Computed values

Crystal	Case	Method	Remark	Piezoelectric modulus d33 [pm/V]	Piezoelectric modulus d31 [pm/V]	Piezoelectric modulus d15 [pm/V]	Effective piezoelectric coefficient d33,f of a clamped film along c [pm/V]
Zn₀.₆₇Mg₀.₃₃O:Se (wurtzite, 2.08% of anion sites substituted)	zero stress, one Zn₃₂Mg₁₆O₄₇Se special quasirandom structure (SQS), single-domain	r²SCAN+rVV10	this method missed its lab check	15.8	-7.2	-11.2	7.78